[r²SCAN+U] RbMnP3O9 in Pnma: E_f = -2.48 eV per atom